{"compound": "VS2", "space_group": "P-3m1, trigonal", "system": "two-dimensional (2D) nanosheet, 1 ML", "method": "PBE+D3(BJ)", "DOS within ~0.2 eV of EF [states/eV per atom]": 0.791}
{"compound": "Al3PAs2", "space_group": "P3m1", "system": "neutral Al vacancy (next to 4 As), 24-atom cell", "method": "r2SCAN", "mean radial displacement of the defect's first coordination shell (positive outward) [Å]": -0.073, "largest host-atom relaxation distance [Å]": 0.128}
{"compound": "WTa", "space_group": "Cmmm, orthorhombic", "system": "(100) surface, 9.6-Å-thick slab", "method": "PBE", "remark": "doubtful: it includes the strain energy of another functional's geometry", "specific surface energy [J m⁻²]": 3.49}
{"compound": "LiGa3", "space_group": "Pm-3m", "system": "(111) surface, 4.6 Å film", "method": "SCAN", "remark": "doubtful: it includes the strain energy of another functional's geometry", "specific surface energy [J m⁻²]": 0.57}
{"compound": "PdTiSi2", "space_group": "Pmn21, orthorhombic", "method": "LDA", "calculated band gap [eV]": 0.00}
{"compound": "HgCd2Te3", "space_group": "I-4m2, tetragonal", "system": "(100) surface, 7.1-Å-thick slab", "method": "PBE", "specific surface energy [J m⁻²]": 0.19}
{"compound": "HfSiO4", "space_group": "Cmmm, orthorhombic", "system": "(010) surface, 6.6-Å-thick slab", "method": "PBEsol", "EA [eV]": 5.10}
{"compound": "NbTaN2", "space_group": "Imm2, orthorhombic", "system": "O atom occupying a N lattice site (O(N)) (next to 4 Nb and 2 Ta), substituted fraction x = 1/16", "method": "r2SCAN", "a [Å]": 2.944, "b lattice parameter [Å]": 11.54, "unit-cell parameter c [Å]": 5.100, "average bond length at the dopant site (6 nearest neighbors) [Å]": 2.248, "volume change per atom [%]": 0.097}
{"compound": "Be3ZnS2Te2", "space_group": "R3m", "system": "(11-20) surface, 5.8 Å film", "method": "PBE", "EA [eV]": 4.06}
{"compound": "WGeSi", "space_group": "Cmcm, orthorhombic", "method": "PBE", "ΔEf [eV atom⁻¹]": -0.10}
{"compound": "AlInPSb", "space_group": "R3m, rhombohedral", "system": "(11-20) surface, 4.2-Å-thick slab", "method": "PET-OMAD-S (machine-learned potential)", "specific surface energy [J m⁻²]": 0.43}
{"compound": "beta-Ge3N4", "system": "neutral N monovacancy (V(N)) (site 1 of 2), in the germanium-rich limit, using a cell of 28 atoms", "method": "SevenNet-l3i5 (machine-learned potential)", "E_f [eV]": 1.64}